Calculated properties

| formula | symmetry | system | method | remark | result |
|---|---|---|---|---|---|
| wurtzite GaN | #186 | Nb_Ga defect, q = +1, S = 1/2, no electron-phonon scattering, defect density 1e20 cm⁻³, orientational average | r²SCAN + T-matrix and Boltzmann transport | this method missed its lab check on dopants that give free carriers; the defect's scattering is probably a little low; leaves out scattering by the defect's spin or reorientation | lattice thermal conductivity at 300 K (with only the defect's force-constant change) 109 W/(m K) |
| polar orthorhombic (Pca21) ZrO2 with Y on 12.5% of the cation sites and compensating vacancies on 3.12% of the O sites | - | clamped to the polar phase's (001) plane at 0% biaxial strain, in its own lowest orientation, one quasi-random Zr28Y4O62 cell | r²SCAN+rVV10 | - | effective coordination number of Y 6.8; mean bond length of Y 2.297 Å; effective coordination number of Zr 6.5; mean bond length of Zr 2.137 Å; effective coordination number of O 3.3; mean bond length of O 2.149 Å |
| Mo(110) with one threefold-site O atom per two top-layer Mo atoms (2×1 periodicity) | - | C atom (in C6H14N; bonded to H, N and 2 C; C-N 1.49 Å, C-C 1.53 to 1.54 Å) of the adsorbed product of the step SiH3(NiPr2) → SiH3* + NiPr2*, adsorption density 0.89 nm⁻² | r²SCAN ΔSCF on r²SCAN+rVV10 geometries | its lab check passed, but had no case like this; the product may have lower forms | core-level C 1s binding energy (from the Fermi level, calibrated to one measured line) 285.19 eV |
| amorphous gallium-zinc oxide (1:1 Ga:Zn) | - | O atom (bonded to 1 Ga and 2 Zn; 3.76 Å from the defect) at an O vacancy (charge 0; the missing O was bonded to 1 Ga and 3 Zn; nearest metals Zn at 1.4 Å, Zn at 1.8 Å, Zn at 2.1 Å, Ga at 2.2 Å and Ga at 3.5 Å) | r²SCAN | not checked against measurements; a learned potential made the glass; with the core hole its sign may differ | initial-state O 1s binding-energy shift (relative to its element's mean in the defect-free film) -0.44 eV; initial-state O 1s binding-energy shift (relative to the same atom without the defect) 0.03 eV |
| the reaction Ti(CH3)Cl3* → TiCl3* + CH3* on Al-terminated Al3Ti(110) precovered with 5.7 C2H5 per nm² | - | 1.4 nm² cell | harmonic transition-state theory on rev-vdW-DF2 | this method missed its lab check on clean surfaces' barriers; an adsorbed state may be short-lived; the program warned about an electronic state; the layer rearranges into a higher form than its reference, and a lower one may exist; a lower path may have been missed; only an estimate, as no saddle converged; may be too fast, as any rise to the separated fragments isn't counted | log10 of the forward rate constant in s⁻¹ (200 °C) -8.7; log10 of the forward rate constant in s⁻¹ (300 °C) -5.0; log10 of the forward rate constant in s⁻¹ (400 °C) -2.5 |
| OsSi | #221 | freestanding 1.1 nm (111) film, 13 atomic layers thick, Si-terminated top and bottom, current in the [1-21] direction at 300 K | PBEsol + non-self-consistent spin-orbit coupling on rescaled r²SCAN geometries | not checked against measurements | ballistic conductance per width 7.68 G₀/nm; ballistic conductance per cross-sectional area 0.540 ×10¹⁵ S/m²; ratio to the bulk's ballistic conductance per area 1.57; ratio to the bulk's conductivity (at the same constant relaxation time) 1.07 |
| amorphous indium-zinc oxide (2:1 In:Zn) | - | In atom (neighbours O at 2.06, 2.13, 2.20 and 2.21 Å; H at 1.77 Å; nearest metal Zn at 3.24 Å; 1.77 Å from the defect) at an O vacancy holding two H (charge +2; as one H on metal and a hydroxyl; the missing O was bonded to 4 In; nearest metals In at 2.1 Å, In at 2.3 Å, In at 2.3 Å, In at 2.7 Å and Zn at 3.7 Å) | r²SCAN | such values missed their lab check, which had only other elements; a learned potential made the glass | quadrupole coupling C_Q of ¹¹⁵In -241 MHz; field-gradient asymmetry η 0.17 |
| gaseous SnMe3(OSiH3) | - | name: trimethyl(siloxo)tin | binary-encounter-Bethe (BEB) theory on G0W0 levels//ωB97X-D3(BJ) | not checked against measurements | electron energy at the peak of the ionization cross section 70 eV |
| o-HfO2 | #29 | W_Hf defect, q = +1, S = 1/2, approximately C1 symmetry | HSE | the electron may be partly the host's own | net spin on all the Hf atoms 0.03 electrons; net spin on all the O atoms 0.21 electrons; net spin on all the W atoms 0.76 electrons |
| reaction Ru(CO)4* → Ru(CO)3* + CO* on Ru/Si-terminated CsCl-type RuSi(110) precovered with 4.1 I per nm² | - | slab cell with a surface area of 0.97 nm² | rev-vdW-DF2 | the saddle has no imaginary mode on a rigid slab; the saddle is mainly another motion than the bond's breaking | Ru-C distance in the transition state (breaking bond) 3.02 Å; net Bader charge on the adsorbate in the transition state -0.38 e; zero-point correction to the forward barrier 0.02 eV |
| Cu(100) (clean surface) | - | surface Cu atom (bonded to 8 Cu, and to Hf of the adsorbate; 0.3 Å below the adsorbate-free surface's top heavy atom) beside intact adsorbed HfCl4, adsorption density 0.99 nm⁻² | PBEsol ΔSCF on r²SCAN+rVV10 geometries | its lab check passed, but had no case like this | core-level Cu 2p3/2 binding energy (from the Fermi level, calibrated to one measured line) 933.26 eV; core-level Cu 2p3/2 binding-energy shift (relative to the substrate's own line) 0.45 eV |
| adsorbate-free Si(100) reconstructed p(2×2) with buckled dimers | - | reaction Ti(NMe2)4 → Ti(NMe2)3* + NMe2* (dissociative adsorption), in-plane supercell area 1.18 nm² | HSE06-D3(BJ)//r²SCAN+rVV10 | r2SCAN+rVV10 missed its lab check on barriers; a lower path may exist; crowded by its periodic images | activation barrier (from the adsorbed state) 0.22 eV |
| reaction AlH(acac)* → Al(acac)* + H* on Al/Cu-terminated θ-CuAl2(101) | - | acac: acetylacetonate | rev-vdW-DF2 | this method missed its lab check | activation barrier from the adsorbed reactant 0.75 eV |
| amorphous indium-zinc oxide (1:2 In:Zn) | - | O atom (bonded to 4 Zn; 2.97 Å from the defect) at an O vacancy holding one H (charge -1; as H on metal; the missing O was bonded to 2 In and 2 Zn; nearest metals Zn at 1.9 Å, In at 2.1 Å, Zn at 2.4 Å, In at 2.5 Å and Zn at 2.9 Å) | r²SCAN | such values missed their lab check; a learned potential made the glass; it may ionize in a larger cell; metals trap two of the electrons, and in HSE06 such forms are almost never as stable as charge +1; includes a lasting rearrangement of the glass | quadrupole coupling C_Q of ¹⁷O 2.51 MHz; field-gradient asymmetry η 0.33 |
| thermal ALD of ScSi on Sc/Si-terminated ScSi(010) (axes c < a < b) from ScCp3, then SiCl4, then H2 | - | doses: 10 Pa for 2 s then 100 Pa for 10 s then 100 Pa for 10 s, with 5 s purges | a mean-field microkinetic model on optB88-vdW//rev-vdW-DF2 (worse than guessing on published processes) | this model missed its lab check; the model has no silicide that is richer in Si; the precursor already loosens a ligand as it lands; the model has no sink for the precursor's carbon, so any that stays limits growth; some by-products' volatility is assumed; saturation is unsure, as dense layers rebuild the surface; no growth of ScSi, with solid Sc2C3 favoured; that may be false, as this functional puts deposition too far uphill | net Sc growth per cycle (400 °C) 0.053 atoms/nm² |
| amorphous indium-gallium oxide (3:1 In:Ga) | - | O atom (of those within 4 Å) whose 1s level changes most at an O vacancy holding two H (charge 0) | r²SCAN ΔSCF | not checked against measurements; a learned potential made the glass | core-level O 1s binding-energy shift (relative to its element's mean in the defect-free film, mean over 8 sites) -0.24 eV; core-level O 1s binding-energy shift (relative to its element's mean in the defect-free film, lowest of 8 sites) -0.58 eV; core-level O 1s binding-energy shift (relative to its element's mean in the defect-free film, highest of 8 sites) 0.23 eV; scatter (1σ) of the core-level O 1s binding-energy shift (over 8 sites) 0.27 eV |